According to PBEsol, the (112̄0) facet of Pb₅S₃SeTe (space group R3m) (6.4 Å thick film) has an electron affinity (EA) of 3.99 eV.
According to MACE-MPA-0 (machine-learned potential), a neutral N vacancy in rock-salt ZrN (space group Fm-3m) (32-atom cell, N-rich) has a formation energy E_f of 2.98 eV.